Simulation summary

crystal, symmetry, functional, remark, polycrystalline P-wave velocity [km s⁻¹], shear sound speed (polycrystalline) [km s⁻¹], elastic Debye temperature θ_D [K]
sodium zinc antimonide (NaZnSb), No. 216, PBEsol, -, 3.470, 1.754, 202.0
ordered SrMo2Si0.5Ge1.5C, No. 107, PBEsol, -, 6.289, 3.704, 478.5
InPdAu, No. 12, PBEsol, -, 3.538, 1.161, 152.4
PtMn5, No. 65, PBEsol, doubtful, 5.713, 3.482, 503.4
Co5Ir, C2/m, PBEsol, -, 5.830, 3.217, 478.0
Au5AgPtCd, No. 71, HSE06, -, 3.250, 1.263, 164.4
Al3AgTi2, No. 65, PBEsol, -, 6.480, 3.689, 486.7
SnZn2SeS3, No. 8, PBEsol, -, 3.947, 2.277, 266.2
AlCoNiTi, No. 216, PET-OMat-S (machine-learned potential), -, 6.210, 3.068, 440.8
Cu2ZrSeS2, Cm, PBEsol, -, 4.113, 2.091, 262.0
Cd6Se3Te2S, No. 157, HISS, -, 3.654, 1.755, 189.4
Cu2YLa, No. 225, PET-OMat-S (machine-learned potential), -, 3.710, 1.823, 215.1
Al2Ag3Ca, No. 65, PBEsol, -, 4.808, 2.644, 328.5
Mg2SiSe4, No. 227, PBEsol, -, 4.929, 2.616, 310.8
magnesium hexafluorostannate (MgSnF6), No. 225, PET-MAD-S 1.6 (machine-learned potential), -, 6.211, 3.400, 454.7
Hf4BN3, No. 221, PET-OMAD-S (machine-learned potential), -, 5.787, 3.454, 498.6